DFT results

hexagonal WZrSb<sub>2</sub>Cl<sub>2</sub> (P-6m2) / r2SCAN+rVV10 / electronic density of states near the Fermi level (within about 0.4 eV): 0.425 states/eV per atom
BiTaS4 (P-6m2) / optB88-vdW / electronic density of states near the Fermi level (within about 0.4 eV): 0.627 states/eV per atom
monoclinic Hf<sub>5</sub>C<sub>2</sub>N<sub>3</sub> (C2/m), S<sub>N</sub> center (site 2 of 2), 1 in 9 / r2SCAN / electronic density of states near the Fermi level (within about 0.4 eV): 0.228 states/eV per atom
orthorhombic SiGe (Iba2), Ge<sub>i</sub>[0] center, 32-atom cell / LDA / electronic density of states near the Fermi level (within about 0.4 eV): 0.257 states/eV per atom
hexagonal WHfSe<sub>2</sub>Te<sub>2</sub> (P-6m2), Bi<sub>Te</sub> center, 1 in 8 / PBE+D3(BJ) / electronic density of states near the Fermi level (within about 0.4 eV): 0.431 states/eV per atom
CsCl-type RuSi (Pm-3m), Pd<sub>Ru</sub> center, 3.12% Pd / PBEsol / electronic density of states near the Fermi level (within about 0.4 eV): 0.198 states/eV per atom
B2 RuAl (Pm-3m), Ge substituting for Al, 1 in 16 / PBE / electronic density of states near the Fermi level (within about 0.4 eV): 0.702 states/eV per atom
B2 FeRh (Pm-3m) / LDA (remark: doubtful) / electronic density of states near the Fermi level (within about 0.4 eV): 1.167 states/eV per atom / spin polarization near the Fermi level: -52.53 %
hexagonal WAl<sub>5</sub> (P6<sub>3</sub>22), Va<sub>W</sub>[0] center, 36-atom cell / PBE / electronic density of states near the Fermi level (within about 0.4 eV): 0.271 states/eV per atom
trigonal Si<sub>2</sub>CGe (P3m1) / LDA / electronic density of states near the Fermi level (within about 0.4 eV): 0.174 states/eV per atom
orthorhombic Nb<sub>2</sub>V<sub>2</sub>CN<sub>3</sub> (Imm2), Nb<sub>V</sub>[0] center, 32-atom cell / PBEsol (remark: doubtful) / electronic density of states near the Fermi level (within about 0.4 eV): 0.415 states/eV per atom
YRu3AlSi (P-6m2) / PBEsol / electronic density of states near the Fermi level (within about 0.4 eV): 0.930 states/eV per atom
PbGeCSi (R3m) / AM05 / electronic density of states near the Fermi level (within about 0.4 eV): 0.095 states/eV per atom
W3HfS8 (P-6m2), Sc substituting for W (site 2 of 2), 1 in 9 / PBE+D3(BJ) / electronic density of states near the Fermi level (within about 0.4 eV): 0.219 states/eV per atom
Pd6ZnHg (P-6m2) / LDA (remark: doubtful) / electronic density of states near the Fermi level (within about 0.4 eV): 0.813 states/eV per atom
MnPtSb (P42/mmc), Cu substituting for Mn, 25% Cu / PBEsol / electronic density of states near the Fermi level (within about 0.4 eV): 0.494 states/eV per atom / spin polarization near the Fermi level: -15.67 % / total magnetization of the cell: 13.31 Bohr magnetons / highest spin moment of any atom: 3.979 Bohr magnetons
tetragonal InGa<sub>2</sub>AsP<sub>2</sub> (P4mm) / PBE+D4 / electronic density of states near the Fermi level (within about 0.4 eV): 0.368 states/eV per atom
trigonal Co<sub>4</sub>Cu<sub>3</sub> (P3m1), Ni<sub>Co</sub> center (site 8 of 8), 12.5% Ni / PBEsol / electronic density of states near the Fermi level (within about 0.4 eV): 0.781 states/eV per atom / spin polarization near the Fermi level: -49.44 % / total magnetization of the cell: 11.42 Bohr magnetons / highest spin moment of any atom: 1.647 Bohr magnetons
tetragonal BaCuGaP<sub>2</sub> (I-4m2) / PBEsol (remark: doubtful) / electronic density of states near the Fermi level (within about 0.4 eV): 0.134 states/eV per atom
trigonal NbWSe<sub>2</sub>Te<sub>2</sub> (P3m1) / PBE+D3(BJ) (remark: doubtful) / electronic density of states near the Fermi level (within about 0.4 eV): 0.457 states/eV per atom
tetragonal Fe<sub>4</sub>RhCo<sub>3</sub> (P4/mmm), Va<sub>Rh</sub>[0] center, 32-atom cell / r2SCAN / electronic density of states near the Fermi level (within about 0.4 eV): 0.401 states/eV per atom / spin polarization near the Fermi level: -31.78 % / total magnetization of the cell: 72.89 Bohr magnetons / highest spin moment of any atom: 3.154 Bohr magnetons
trigonal Hf<sub>2</sub>ZrCN<sub>2</sub> (P3m1), Mo<sub>Hf</sub> center (next to 3 C and 3 N), 1 in 8 / r2SCAN / electronic density of states near the Fermi level (within about 0.4 eV): 0.268 states/eV per atom
orthorhombic MoPt<sub>2</sub>Si<sub>3</sub> (Pmc2<sub>1</sub>), Zn<sub>Pt</sub> center (5-fold site), 1 in 8 / PBE / electronic density of states near the Fermi level (within about 0.4 eV): 0.263 states/eV per atom
tetragonal MgLa<sub>2</sub>Ni<sub>2</sub> (P4/mbm) / PBEsol / electronic density of states near the Fermi level (within about 0.4 eV): 0.725 states/eV per atom
rhombohedral TiZrCN (R3m), Hf<sub>Zr</sub> center, 1 in 7 / PBEsol / electronic density of states near the Fermi level (within about 0.4 eV): 0.292 states/eV per atom
tetragonal PtNi<sub>3</sub>Ge<sub>2</sub>Si<sub>2</sub> (P4mm), under -1% of biaxial strain in the (001) plane / PBE / electronic density of states near the Fermi level (within about 0.4 eV): 0.306 states/eV per atom
orthorhombic La<sub>2</sub>Zn<sub>6</sub>SnGe<sub>2</sub> (Amm2) / LAK / electronic density of states near the Fermi level (within about 0.4 eV): 0.157 states/eV per atom
WC-type TaN, O<sub>N</sub> center, 12.5% O / WC / electronic density of states near the Fermi level (within about 0.4 eV): 0.172 states/eV per atom
tetragonal Ta<sub>2</sub>C (I4/mcm) / r2SCAN / electronic density of states near the Fermi level (within about 0.4 eV): 0.446 states/eV per atom
TaCo2 (R-3m), neutral Ta-on-Co antisite (site 1 of 2), under +1% of biaxial strain in the (111) plane, 24-atom cell / PBE / electronic density of states near the Fermi level (within about 0.4 eV): 1.302 states/eV per atom
YCI, 2D slab / RPBE / electronic density of states near the Fermi level (within about 0.4 eV): 0.264 states/eV per atom
TiNbH4 (R-3m), neutral Ti vacancy, 24-atom cell / WC / electronic density of states near the Fermi level (within about 0.4 eV): 0.305 states/eV per atom